First-principles data

(11-20)-oriented Sc2OSSe surface (space group P6_3mc), thickness t = 3.6 Å by PBEsol -> surface formation energy 0.73 J/m^2
GeSi2N4 (space group P21/m), (010) surface, 4.4 Å film by MACE-MPA-0 (machine-learned potential) -> surface formation energy 2.26 J/m^2
(100)-oriented t-HfO2 surface, thickness t = 7.1 Å by PBE (remark: doubtful: it includes the strain energy of another functional's geometry) -> surface formation energy 1.08 J/m^2
AgCuAl (space group Imm2), (100) surface, 9.1 Å film by LDA (remark: doubtful: it includes the strain energy of another functional's geometry) -> surface formation energy 1.65 J/m^2
Cs2TaCl6 (space group Fm-3m), (111) surface, 6.1 Å film by PBE -> surface formation energy 0.06 J/m^2
(10-11)-oriented ilmenite NaSbO3 surface, thickness t = 4.5 Å by r2SCAN (remark: doubtful: it includes the strain energy of another functional's geometry) -> surface formation energy 0.97 J/m^2
(11-20)-oriented CuPt-ordered Ga0.5Al0.5As surface, thickness t = 14.0 Å by PBEsol -> surface formation energy 0.77 J/m^2
(0001)-oriented hcp Rh surface (space group P6_3/mmc), thickness t = 15.2 Å by MEAM (force field) -> surface formation energy 2.53 J/m^2
marcasite-type RuSb2 (space group Pnnm), (100) surface, 12.0 Å film by PET-OMAD-S (machine-learned potential) -> surface formation energy 1.75 J/m^2
(11-20)-oriented CaSr2F6 surface (space group P-3m1), thickness t = 7.9 Å by PW91 (remark: doubtful: it includes the strain energy of another functional's geometry) -> surface formation energy 0.48 J/m^2
(001)-oriented CuNi surface (space group C2/m), thickness t = 4.2 Å by AM05 (remark: doubtful: it includes the strain energy of another functional's geometry) -> surface formation energy 2.51 J/m^2
(10-10)-oriented Al2Ni surface (space group P-3m1), thickness t = 12.0 Å by MACE-MPA-0 (machine-learned potential) -> surface formation energy 1.12 J/m^2
In2Ga2AlAs5 (space group R3m), (11-20) surface, 4.2 Å film by LDA (remark: doubtful: it includes the strain energy of another functional's geometry) -> surface formation energy 0.60 J/m^2
(11-20)-oriented Ga2NAs surface (space group R3m), thickness t = 5.4 Å by LDA (remark: doubtful: it includes the strain energy of another functional's geometry) -> surface formation energy 0.66 J/m^2
(110)-oriented ordered Hf0.5Zr0.5N surface (space group P4/mmm), thickness t = 4.5 Å by PET-OMAD-S (machine-learned potential) -> surface formation energy 1.45 J/m^2
tetrataenite (FeNi), (110)-oriented surface, thickness t = 3.5 Å by PBEsol -> surface formation energy 2.68 J/m^2
AgInSn (space group P3m1), (11-20) surface, 5.0 Å film by LDA (remark: doubtful: it includes the strain energy of another functional's geometry) -> surface formation energy 0.70 J/m^2
(110)-oriented fcc Pd surface, thickness t = 11.0 Å by PBEsol -> surface formation energy 1.97 J/m^2; vs observed: Pd (fcc, Fm-3m): mean surface energy 2.1 J/m²
(11-20)-oriented ordered SrClBr0.5I0.5 surface (space group R3m), thickness t = 9.6 Å by PBE -> surface formation energy 0.16 J/m^2
Cu2O (space group Pn-3m), (111) surface, 7.5 Å film by PBE -> surface formation energy 0.76 J/m^2
(110)-oriented NiCoSi2 surface (space group Pmc2_1), thickness t = 11.0 Å by PBEsol (remark: doubtful: it includes the strain energy of another functional's geometry) -> surface formation energy 2.00 J/m^2
(001)-oriented BiZn surface (space group Pbca), thickness t = 8.3 Å by PET-OMAD-S (machine-learned potential) -> surface formation energy 0.17 J/m^2
(110)-oriented cubic AlAs surface, thickness t = 4.1 Å by PBE+D3(BJ) -> surface formation energy 0.80 J/m^2
(100)-oriented ordered Mg0.8Zn0.2O surface (space group C2/m), thickness t = 17.2 Å by rigid-ion Morse (force field) -> surface formation energy 2.87 J/m^2